Computed values

Al5 Rh2 in P63/mmc, no. 194, substitutional Ge on the Al site (Ge(Al)) (next to 6 Al and 6 Rh), 1/20 substitution by DFT-r2SCAN → density of states N(E) averaged over approximately EF ± 0.4 eV 0.217 states/eV per atom
fcc Fe in Fm-3m, Sb substituting for Fe, 1 in 27 by WC → density of states N(E) averaged over approximately EF ± 0.4 eV 1.311 states/eV per atom, spin polarisation of the electronic states near the Fermi level -44.26 %, total spin magnetic moment of the cell 65.4 Bohr magnetons, largest local magnetic moment (spin contribution) 2.631 Bohr magnetons
CaZnAs in C2/m, (010) surface, 8.4 Å film by DFT-HSE06 → γ_surf 0.65 J/m^2
Cu2 In5 Sr1 in C2/m, no. 12, (001)-oriented surface, slab thickness = 8.1 Å by HSE12 → density of states N(E) averaged over approximately EF ± 0.2 eV 0.364 states/eV per atom
Ba1 La3 Mg10 Si6 in I4mm, no. 107 by DFT-PBEsol → formation enthalpy -0.35 eV/atom
Au1 Pd2 Sn1 in P4/mmm, no. 123, neutral Pd-on-Au antisite (Pd(Au)), cell size N_atoms = 32 by DFT-PBEsol → density of states N(E) averaged over approximately EF ± 0.4 eV 0.490 states/eV per atom
B8 AlAs, substitutional N on the As site (N(As)), 1/24 substitution by DFT-PBEsol → density of states N(E) averaged over approximately EF ± 0.4 eV 0.233 states/eV per atom
Co2 Ni1 Pd3 in P3m1, no. 156, (11-20)-oriented surface, slab thickness = 3.9 Å by DFT-HSE06 → theoretical band-gap energy 0.00 eV
Ni1 O5 Ti2 in Cmcm, no. 63, (001)-oriented surface, slab thickness = 14.8 Å by DFT-PBEsol → γ_surf 1.31 J/m^2
Br1 Co1 Te1 in Pmmn, no. 59, nanosheet, 2-layer by rVV10 → cleaving energy 0.41 J/m^2
YCu6Ge2 in P4/mmm, neutral Y vacancy, 36-atom cell by DFT-r2SCAN → density of states N(E) averaged over approximately EF ± 0.4 eV 0.320 states/eV per atom
SrCaAg2As2 in P-3m1, neutral As interstitial, 24-atom cell by DFT-PBEsol → theoretical energy gap between occupied and unoccupied states 0.000 eV
Bi1 Br1 Ca4 Te2 in I4/mmm, no. 139, (100)-oriented surface, slab thickness = 9.4 Å by DFT-PBEsol → ionization potential (IP) 3.93 eV
NiAl5 in P-3m1, (10-10) surface, 7.3 Å film by DFT (LDA) → work function 4.32 eV
Ba1 O14 P4 V2 in P-1, no. 2, substitutional S on the O site (S(O)) (site 5 of 7), 1/28 substitution by r2SCANh (remark: doubtful) → theoretical largest Eg near the Fermi energy 2.015 eV
Nb1 Pd1 Ti1 Zn1 in P4mm, no. 99, (110)-oriented surface, slab thickness = 5.9 Å by r2SCAN+D3(BJ) → work function 4.04 eV
Au5 In1 in P2/m, no. 10, (110)-oriented surface, slab thickness = 5.7 Å by DFT-PBEsol (remark: doubtful: the cells may differ in a second way, such as a distortion that only some of them made, so their differences needn't come from the stated change) → density of states N(E) averaged over approximately EF ± 0.2 eV 0.285 states/eV per atom
Ag2 Al4 Ga1 in R-3m, no. 166, (11-20)-oriented surface, slab thickness = 6.0 Å by SevenNet-0 (machine-learned potential) → γ_surf 0.69 J/m^2
C1 N1 Nb1 Zr1 in P3m1, no. 156, substitutional Hf on the Zr site (Hf(Zr)) (site 3 of 3), 16.7% Hf substitution by DFT (LDA) → density of states N(E) averaged over approximately EF ± 0.4 eV 0.291 states/eV per atom
CuPt-ordered In2PAs in R3m, Zn substituting for In (next to 3 As and 1 P), 1 in 14 by DFT-r2SCAN → energy of substitution 0.73 eV
TaI3Br in C2/m by rVV10 → V/N 34.5 Å^3/atom
As5 P2 Sb1 Zn4 in Cm, no. 8 by PET-OMAD-S (machine-learned potential) → V/N 22.2 Å^3/atom
Ge7 Ni12 Pd2 in P-6, no. 174, neutral Ni-on-Ge antisite (Ni(Ge)) (site 1 of 3), cell size N_atoms = 42 by r2SCAN+rVV10 → density of states N(E) averaged over approximately EF ± 0.4 eV 0.543 states/eV per atom, spin polarisation of the electronic states near the Fermi level -16.53 %, total spin magnetic moment of the cell 2.45 Bohr magnetons, largest local magnetic moment (spin contribution) 0.968 Bohr magnetons
Ba1 Bi2 F12 in P-1, no. 2 by rVV10 → theoretical direct band gap 2.320 eV